Calculated properties

## amorphous 4:1:1 indium-gallium-zinc oxide, In atom (with a share of the trapped electrons; neighbours O at 2.10, 2.18, 2.21 and 2.39 Å; nearest metal In at 2.92 Å; 1.88 Å from the defect) at an O vacancy (charge 0; the missing O was bonded to 4 In; nearest metals In at 1.9 Å, In at 2.2 Å, In at 2.3 Å, In at 2.7 Å and In at 3.9 Å)
LAK on r²SCAN geometries results
remark: such values missed their lab check, which had only other elements; a learned potential made the glass; the sign means little, as η is near 1
nuclear quadrupole interaction constant C_Q(¹¹⁵In): -180 MHz
quadrupole asymmetry parameter η: 0.94

## 1T-HfS2 (space group P-3m1), interstitial Ti
HSE results
remark: a lower state may be missing; a less sure level; this method missed its lab check on levels
photoluminescence linewidth at room temperature for recombination of a valence-band hole with the defect in charge state +2: 0.39 eV

## AlN, layered hexagonal, buckling suppressed by constraint, cation-site dopants Zn (8.33%) and Ti (8.33%), Al40Zn4Ti4N48 SQS supercell, one configuration, coherent with wurtzite (0001) at -3% biaxial strain
r²SCAN+rVV10 results
remark: not checked against measurements
cell length a: 3.043 Å
unit-cell parameter c: 4.666 Å

## cubic BN (F-43m) with C on 6.25% of the N sites (5.3×10²¹ cm⁻³), periodic array of neutral dopants, at the undoped r2SCAN lattice, no spin-orbit coupling
TASK on r²SCAN geometries results
remark: not checked against measurements; the mass is rough, as the band is strongly mixed
Fermi-surface band velocity as a fraction of the undoped band's, corrected for folding by the dopant superlattice: 0.97

## osmium monosilicide (OsSi) (space group Pm-3m), free-standing 0.62 nm thick (110) film, number of atomic layers N = 3
RPBE on rescaled r²SCAN geometries results
N(E_F): 0.608 states/(eV atom)

## antipolar orthorhombic (Pbca) Hf0.5Zr0.5O2 with Ba on 3.12% of the cation sites and compensating vacancies on 1.56% of the O sites, clamped to the polar phase's (111) plane at +3% biaxial strain, in its own lowest orientation, one quasi-random Zr16Hf15BaO63 cell
HSE06 on r²SCAN+rVV10 geometries results
remark: not checked against measurements
highest occupied level relative to that of the polar Pca2_1 film, aligned at the anions: -0.03 eV
lowest unoccupied level relative to that of the polar Pca21 film, aligned at the anions: -0.03 eV

## gaseous Ru(PhEt)(cod), name: (1,5-cyclooctadiene)(ethylbenzene)ruthenium
G0W0@ωB97X-D3(BJ)//ωB97X-D3(BJ) results
remark: not checked against measurements
binding energy of occupied level 19 counted down from the HOMO, degenerate levels counted once: 15.7 eV
binding energy of occupied level 20 counted down from the HOMO, degenerate levels counted once: 15.8 eV
binding energy of occupied level 21 counted down from the HOMO, degenerate levels counted once: 16.4 eV
binding energy of occupied level 22 counted down from the HOMO, degenerate levels counted once: 17.3 eV
binding energy of occupied level 23 counted down from the HOMO, degenerate levels counted once: 17.5 eV
binding energy of occupied level 24 counted down from the HOMO, degenerate levels counted once: 18.7 eV

## hydrogenated silicon-rich silicon nitride (SRN, a-SiN:H, H atomic fraction 13%) represented by Si52N56H16, reaction Si-N + HBr → Si-Br + H-N of one molecule with one Si-N bond, at one 1.73 Å bond picked as typical, with the attacked Si bonded to 1 H and 3 N, and the leaving N to 1 H and 2 Si at angles of 107° and 149° to the bond
rev-vdW-DF2 on r²SCAN+rVV10 geometries results
remark: the same calculation in r2SCAN+rVV10 missed its lab check on reaction energies; the glass is a bond-switching model; the molecule falls apart with no barrier; the attacked bond doesn't fully break
product-state energy with the free molecule plus empty glass as the zero of energy (negative = more stable): -0.03 eV